Simulation summary

compound	space group	system	theory	remark	result
alpha-quartz GeO2	P3121	Er on Ge's site	DD-RSH-CAM	this charge state isn't settled	nearest-neighbour distance dNN of Er (neighbour: O), charge -1 2.08 angstrom; Δr(Er) from the lattice site, q = -1 0.22 angstrom
Co atom replacing Si at the coincident-lattice interface between tetragonal WSi2(110) and the Si-terminated (111) face of 3C-SiC	-	solute coverage 1 atom per 0.71 nm², 4:9 coincidence cell, 0.2° rotation, SiC strained -1.7% and -2.5%	r2SCAN	not checked against measurements; an idealized interface, with no sites tried inside the SiC; may not be fully relaxed; includes a transfer of charge that parted faces wouldn't have	surface segregation energy from a substitutional site in bulk WSi2 to the SiC fracture surface (negative if favorable) 0.06 eV
cubic SiC	F-43m	uniaxial strain εzz, z ⊥ (111), εxx = εyy = εxy = 0	r2SCAN	-	stored elastic energy at 1.2% elongation 2.6 meV/atom; stored elastic energy at 3% elongation 15.8 meV/atom; stored elastic energy at 6% elongation 60.0 meV/atom; stored elastic energy at 9% elongation 126.8 meV/atom; stored elastic energy at 12% elongation 209.6 meV/atom; stored elastic energy at 15% elongation 300.7 meV/atom
gallium adatom on copper (111)	-	-	transition-state theory on r²SCAN+rVV10	this method missed its lab check on barriers; only a scale, as the barrier is under 3 kT	k_hop per path along the easiest direction (T = 25 °C) 1.7e+11 s⁻¹; k_hop per path along the easiest direction (T = 100 °C) 2.7e+11 s⁻¹; k_hop per path along the easiest direction (T = 250 °C) 4.3e+11 s⁻¹; k_hop per path along the easiest direction (T = 400 °C) 5.6e+11 s⁻¹
Ga_Si point defect close to the interface of amorphous SiO2 on amorphous InGaZnO4	-	1.9 Å into the amorphous SiO2 from interface 1, at a site bonded to 4 O, Fermi level at the VBM of amorphous InGaZnO4, against α-Ga and Si	HSE06	one site in one model; a hybrid's energy for a metal is a doubtful reference; not checked against measurements	defect formation energy in charge state 0 5.60 eV; defect formation energy in charge state -1 7.17 eV
(0001)-cut slab of B4 (wurtzite, P63mc) AlN with 7 cationic layers and vacuum on both sides	-	2×2 lateral cell, 3 adsorbed OH⁻ on the positive polar face and 3 H⁺ on the negative one, 1 La on Al sites per 33 Å² in the first cation layer of the positive face	PBEsol on r²SCAN+rVV10 geometries	not checked against measurements; includes a lasting rearrangement of the host	solution energy (taking up rock-salt LaN and giving off wurtzite AlN) -1.375 eV per La
reaction Hf(NH3)CpCl* → Hf(HCl)(NH2)(Cp)* on Hf/N-terminated HfN(100)	-	-	optB88-vdW//rev-vdW-DF2	the same calculation in rev-vdW-DF2 missed its lab check; only an estimate, as no saddle converged; a reactant or product has no intact minimum	Ea from the adsorbed reactant 1.89 eV
monoclinic HfO2	P21/c	Ca on Hf's site next to a vacancy of O, in its lowest form at each charge	HSE06	not checked against measurements	P_min (q = 0), lowest principal value of the elastic dipole tensor Pij (P > 0 for expansion) 5.9 eV; intermediate principal elastic dipole component, charge 0 (sign convention: positive = expansive) 7.3 eV; maximum eigenvalue of the elastic dipole tensor Pij for q = 0 (positive = expansive) 8.0 eV